Sr6NbO8 (space group Fm-3m); r2SCAN; bulk modulus: 94 GPa
KNaSr2Ir6Si6 (space group P4mm); r2SCAN+rVV10; bulk modulus: 72 GPa
Li2Mo3Se3S (space group P1); r2SCAN+rVV10; bulk modulus: 65 GPa
KCuSe (space group Pnma); r2SCAN+rVV10; bulk modulus: 28 GPa
NaBiSe2 (space group Fd-3m); r2SCAN+rVV10; bulk modulus: 42 GPa
CsRbV2F6 (space group P63/mmc); r2SCAN+U; bulk modulus: 36 GPa
Tl2Ca2Te3 (space group R-3m); r2SCAN+rVV10; bulk modulus: 30 GPa
InTi3S6 (space group C2/m); r2SCAN+rVV10; bulk modulus: 35 GPa